With rev-vdW-DF2 on r²SCAN+rVV10 geometries, we obtain for the reaction Si-N + NH3 → Si-NH2 + H-N of one molecule with one Si-N bond in amorphous SiOCN with 11% H (modelled as Si40O40N18C10H14) (at one 1.75 Å bond picked for a low transition state and for a low product, with the attacked Si bonded to 2 O and 2 N, and the leaving N to 3 Si at angles of 125° and 126° to the bond) (remark: not checked against measurements; the glass is a bond-switching model) an energy of the molecule beside the bond before it reacts (relative to the free gas and the empty glass) of -0.63 eV.
With ωB97X-D3(BJ), we obtain for gaseous ReO3Cl (name: chlorotrioxorhenium) a zero-point energy of 0.315 eV, a lowest harmonic wavenumber of 198 cm-1 and a highest harmonic wavenumber of 1104 cm-1.
Calculations on the gas-phase reaction W(NEt2)6 → WH(NEt2)5 + EtN=CHMe with ωB97M-V//PBE0-D3(BJ) (remark: not checked against measurements) yield an activation enthalpy at 298 K (one step) of 243.0 kJ/mol, a Gibbs energy of activation at 298 K and 1 bar (one step) of 244 kJ/mol, a Gibbs energy of activation at 500 K and 1 bar (one step) of 244 kJ/mol and a Gibbs energy of activation at 700 K and 1 bar (one step) of 243 kJ/mol.
With r2SCAN meta-GGA, we obtain for a Ga atom (bonded to 4 O; to 5 O without the defect; 2.45 Å from the defect) at interstitial H (charge +1; as a hydroxyl; nearest metals Ga at 2.4 Å, Zn at 2.6 Å, Ga at 2.6 Å, Ga at 3.1 Å and Zn at 3.1 Å) in am-InGaZnO4 (remark: such values missed their lab check; a learned potential made the glass; the sign means little, as η is near 1) a quadrupole coupling C_Q of ⁷¹Ga of 16.2 MHz and a field-gradient asymmetry η of 0.93.
Calculations on interstitial Zr in Zr2Si (space group No. 140) (in an open site, not as a dumbbell, lowest such form found) with PBEsol + dilute-defect thermodynamics (remark: not checked against measurements) yield an effective (Arrhenius) formation energy at 300 °C (stoichiometric crystal) of 5.86 eV, an effective (Arrhenius) formation energy at 300 °C (0.2 at.% excess Si) of 6.67 eV and an effective (Arrhenius) formation energy at 300 °C (0.2 at.% excess Zr) of 4.85 eV.
With r2SCAN meta-GGA, we obtain for Si (space group No. 227) (under a constant hydrostatic pressure of 8 GPa, in tension along [111], other stresses relaxed, stress and strain counted from the hydrostatic state) a strain enthalpy (at 15% tensile strain) of 247.8 meV/atom, a strain enthalpy (at 17.5% tensile strain) of 325.0 meV/atom, a strain enthalpy (at 20% tensile strain) of 405.3 meV/atom, a strain enthalpy (at 22.5% tensile strain) of 486.2 meV/atom, a strain enthalpy (at 25% tensile strain) of 565.9 meV/atom and a strain enthalpy (at 27.5% tensile strain) of 643.2 meV/atom.
Calculations on polar o-HfO2 co-doped on the cation sublattice with Lu (3.12%) and Nb (3.12%) (stress-free, one quasi-random Hf30LuNbO64 cell, uniform polarization reversal with the polar and spacer layers swapping roles) with DFT-LDA (remark: not checked against measurements) yield an energy of the reversed state relative to the start, with the dopants left in place of 0.2 meV per formula unit and a spontaneous polarization (half the charge switched along c) of 56.9 μC/cm².
With transition-state theory on rev-vdW-DF2//r²SCAN+rVV10 (no better than guessing on published processes), we obtain for the initial uptake of WF6 after the inhibitor (dimethylamino)trimethylsilane (100 Pa; a layer with a one-molecule gap in each cell wherever it stays) on adsorbate-free TiN(100) paired with non-crystalline SiO2 bearing 4.1 OH per square nanometre (precursor at 10 Pa) (remark: this method missed its lab check on sticking probabilities; first steps on ideal surfaces, not a film's selectivity; one patch of a glass that a learned potential made; the limits are for a further step that takes 1 s or no time; the slab has a lower form; this approach missed its lab check on selectivity) a lower limit of log10 of the uptake rate on TiN(100) over that on SiO2 (250 °C) of 10.0 and a upper limit of log10 of the uptake rate on TiN(100) over that on SiO2 (250 °C) of 12.1.
Calculations on an O atom (neighbours Zn at 1.93 Å (which has 4 O), Zn at 2.00 Å (4 O), Zn at 2.07 Å (3 O), In at 2.10 Å (5 O); 2.45 Å from the defect) at an O vacancy holding one H (charge +1; as H on metal; the missing O was bonded to 3 In and 1 Zn; nearest metals Zn at 2.0 Å, In at 2.1 Å, In at 2.2 Å, In at 2.7 Å and Zn at 2.8 Å) in amorphous In-Zn oxide (In:Zn = 1:3) with r²SCAN ΔSCF (remark: not checked against measurements; a learned potential made the glass; without the cell's charged background, about 0.2 eV higher per unit of positive charge) yield a core-level O 1s binding-energy shift (relative to its element's mean in the defect-free film) of 0.51 eV.
With optB88-vdW//r²SCAN+rVV10, we obtain for the reaction O-H* + MoCl5 → O-MoCl4* + HCl at a full inhibitor layer of butanoic acid (bound by nPrCOOH + OH* → C4H7O2* + H2O; 4.5 per nm²), less one molecule per cell, on amorphous Al2O3 with 7.2×10¹⁴ OH/cm² (1.11 nm² cell) (remark: not checked against measurements; an unconfirmed saddle; one patch of a glass that a learned potential made; the reference layer relaxed to a lower form; the slab has a lower form) a transition-state energy (relative to the separated reactants) of 0.40 eV, an activation barrier (from the adsorbed state) of 1.96 eV and a shift of the transition-state energy by the inhibitor (inhibited less uninhibited surface, each at its best site) of 1.63 eV.
Calculations on the gas-phase abstraction Rh(EtCp)(chd) + H → Rh(cyclo[C(CHCH3)CHCHCHCH])(chd) + H2 (chd: 1,3-cyclohexadiene) with transition-state theory with Eckart tunneling on ωB97M-V//ωB97X-D3(BJ) (remark: not checked against measurements) yield a log10 of the reaction probability per collision (100 °C, high-pressure limit) of -4.3, a log10 of the reaction probability per collision (200 °C, high-pressure limit) of -3.9, a log10 of the reaction probability per collision (300 °C, high-pressure limit) of -3.5 and a log10 of the reaction probability per collision (400 °C, high-pressure limit) of -3.3.
Calculations on the 36 Zn atoms in amorphous oxide of In and Zn in the atomic ratio 1:1 (defect-free, quenched sample 4) with LAK on r²SCAN geometries (remark: such values missed their lab check; a learned potential made the glass) yield a mean size of the quadrupole coupling C_Q of ⁶⁷Zn (over all) of 22.0 MHz, a mean size of the quadrupole coupling C_Q of ⁶⁷Zn (over the 32 bonded to 4 O) of 22.2 MHz and a mean size of the quadrupole coupling C_Q of ⁶⁷Zn (over the 4 bonded to 5 O) of 20.8 MHz.
Calculations on the gas-phase ion-pair formation e⁻ + InMe2(OPh) → InMe2⁺ + OPh⁻ + e⁻ with ωB97M-V//ωB97X-D3(BJ) (remark: not checked against measurements) yield a thermochemical threshold energy at 0 K of 6.50 eV.
Calculations on the gas-phase dissociative ionization e⁻ + BH3(thf) → BH2(thf) + H⁺ + 2 e⁻ (thf: tetrahydrofuran) with CCSD(T)//ωB97X-D3(BJ) (remark: not checked against measurements) yield a thermochemical threshold energy at 0 K of 17.93 eV.
Calculations on interstitial H in a non-crystalline In-Ga-Zn mixed oxide (In:Ga:Zn = 2:1:1 by moles of metal) with HSE06 hybrid DFT (remark: a learned potential made the glass; not checked against measurements; in r2SCAN it would probably ionise first at some sites) yield a standard deviation over sites of the lowest single-hop barrier (charge -1, H moves among the metals) of 0.29 eV.
With scalar-relativistic Hartree-Fock, we obtain for the oxygen–niobium neutral-atom pair in isolation (lowest electronic state found, head-on collision, by centre-of-mass energy) (remark: not checked against measurements) a distance of closest approach (at 1 eV) of 1.341 Å, a distance of closest approach (at 3 eV) of 1.301 Å, a distance of closest approach (at 10 eV) of 1.191 Å, a distance of closest approach (at 30 eV) of 1.035 Å, a distance of closest approach (at 100 eV) of 0.834 Å and a distance of closest approach (at 300 eV) of 0.646 Å.
With RPBE on r²SCAN geometries, we obtain for Li-for-Ti substitution in amorphous TiN (mean over sites) (remark: not checked against measurements; a learned potential made the glass) a substitution energy (against bulk Li and bulk Ti) of 1.03 eV.
Calculations on Fe on Si's site in 4H-SiC (space group P63mc) (4H polytype, charge +2, spin 1, on the hexagonal site of Si, about C3v symmetry, nucleus: C with 4 Si at 1.88 to 1.90 Å, 4.74 Å from the atom with the most spin, mean of 6 alike) with HSE06 hybrid DFT (remark: may be spin-contaminated) yield an isotropic ¹³C hyperfine coupling a of -0.03 MHz, an axial ¹³C hyperfine coupling b (A∥ = a + 2b) of -0.97 MHz, a net spin on the atom (in its Voronoi cell) of -0.023 electrons and a net p spin on the atom (in its PAW sphere) of -0.015 electrons.
With rev-vdW-DF2, we obtain for an ordered monolayer of the thiol C6H5F9S (R-SH → RS* + H*, R = 1H,1H,2H,2H-perfluorohexyl, H* on a surface anion) on unfunctionalized Cu2O(111) (3.23 molecules per nm², 1 per cell) (remark: this kind of calculation missed its lab check; such tilts were far too large; a non-stoichiometric surface may be more stable; includes a rearrangement of the surface) a tilt of the tails from the surface normal of 43 degrees.
Calculations on the gas-phase reaction ZnEt2 + H2O → ZnEt(OH) + C2H6 with transition-state theory on ωB97M-V//PBE0-D3(BJ) (remark: not checked against measurements; the barrier from the reactants' complex may be much higher) yield a log10 of the rate per molecule in s⁻¹ under 100 Pa of the co-reactant (200 °C) of -5.8, a log10 of the rate per molecule in s⁻¹ under 100 Pa of the co-reactant (300 °C) of -4.4 and a log10 of the rate per molecule in s⁻¹ under 100 Pa of the co-reactant (400 °C) of -3.3.
With DD-RSH-CAM, we obtain for a Ce dopant on an Al site in 2H-AlN a distance from the Ce atom to its nearest neighbour, N (charge +1) of 2.14 Å, a displacement of the Ce atom from the lattice site (charge +1) of 0.06 Å, a distance from the Ce atom to its nearest neighbour, N (charge 0) of 2.24 Å and a displacement of the Ce atom from the lattice site (charge 0) of 0.01 Å.
Calculations on [Ni(C3H3NS)(H2O)5]²⁺(aq) (octahedral, triplet, ligand bound by 1 ring N; ligand, in any protonation state: thiazole) with B3LYP-D4/C-PCM with no outer waters yield a O-H bond length of the most positive H of 0.971 Å, a zero-point energy of 475.6 kJ/mol and a coordination number of Ni of 6.
Calculations on [Si(C2H3O2)2(OH)4]²⁻ dissolved in water (octahedral, singlet, ligand bound by 2 carboxyl O; ligand, in any protonation state: acetate) with B3LYP-D4/C-PCM with no outer waters yield a highest harmonic wavenumber of 3835 cm-1.
With r²SCAN-D4//ωB97X-D3(BJ), we obtain for the gas-phase dissociative ionization e⁻ + SbO2Br → SbO2 + Br⁺ + 2 e⁻ (remark: not checked against measurements) a thermochemical threshold energy at 0 K of 13.91 eV.
Calculations on the IrF6 + Si → IrF5 + SiF reaction with all species adsorbed on Ir(111) with r²SCAN+rVV10//rev-vdW-DF2 (remark: the same calculation in rev-vdW-DF2 missed its lab check) yield an activation barrier from the separately adsorbed reactants of 0.47 eV.
Calculations on one Ar atom captured by the Ru monovacancy in AlRu (space group No. 221) (Ar next to 8 Al and 6 Ru) with r2SCAN meta-GGA yield a Bader charge of Ar of -0.28 e and a Bader volume of Ar of 15.6 Å³.
With r2SCAN meta-GGA, we obtain for B on the Si site at the (110) twin boundary in MnP-type NiSi (2.94 solute atoms per nm²) a shortest B-Ni distance of 2.14 Å, a shortest B-Si distance of 2.39 Å, a Bader charge of the B solute of -0.25 e and an expansion normal to the boundary, relative to the clean one of -0.17 Å.
Calculations on near-interface O vacancy in Al2O3/GaN(0001) (1.1 Å into the amorphous Al2O3 from interface 1, the Ga face, (0001), of GaN against Al2O3, total charge 0, reaction: the O vacancy + H2 → 2 H on its cations) with HSE06 hybrid DFT (remark: one path at one site in one model; not checked against measurements) yield a forward barrier of 0.40 eV, a reverse barrier of 1.92 eV and a reaction energy (final less initial state) of -1.51 eV.
With PBEsol + Boltzmann transport with a constant relaxation time, we obtain for Os3LuB2 (space group No. 191) (r2SCAN structure) (remark: the same calculation in r2SCAN missed its lab check on Hall coefficients for a constant mean free path; the mean Hall coefficient's sign depends on the scattering that is assumed) an ordinary weak-field Hall coefficient at 295 K (negative if electron-like) (field along a) of 1.93 ×10⁻¹⁰ m³/C, an ordinary weak-field Hall coefficient at 295 K (negative if electron-like) (field along c) of 3.22 ×10⁻¹⁰ m³/C and an ordinary weak-field Hall coefficient at 295 K (negative if electron-like) (averaged over directions) of 2.36 ×10⁻¹⁰ m³/C.
With rev-vdW-DF2, we obtain for In-for-Ge substitution in suspended single-layer GeS with puckered (phosphorene-like) structure (remark: such values missed their lab check) a transition level above valence band (+1/0) of 0.33 eV, a transition level below conduction band (+1/0) of 1.33 eV, a transition level relative to the vacuum level (+1/0) of -4.83 eV, a transition level above valence band (0/-1) of 0.69 eV, a transition level below conduction band (0/-1) of 0.96 eV and a transition level relative to the vacuum level (0/-1) of -4.46 eV.
Calculations on a Mg dopant on a Hf site adjacent to a C dopant on an O site in HfO2 (space group No. 29) (in its lowest form at each charge) with HSE06 hybrid DFT (remark: not checked against measurements) yield a lowest principal value of the elastic dipole (positive if it expands the crystal) (charge +2, Fermi level at the valence band top) of -0.9 eV, a middle principal value of the elastic dipole (positive if it expands the crystal) (charge +2, Fermi level at the valence band top) of 6.9 eV and a highest principal value of the elastic dipole (positive if it expands the crystal) (charge +2, Fermi level at the valence band top) of 12.3 eV.
Calculations on the first transition state in the aqueous cleavage of the Ge-O bond of Ge(OH)3-OSiH3 (a cluster model of SiGe's oxide) by water (helped by NH3) (3 further explicit waters, etchant at 1 mol/L, associative path; at this point: Ge-O forms and H transfer) with B3LYP-D4/C-PCM yield a Ge-O distance (bond to the leaving group) of 1.834 Å, a magnitude of the imaginary frequency of 208 cm-1, a Ge-O distance (forming bond) of 2.159 Å and an angle between the forming bond and the bond to the leaving group of 175 degrees.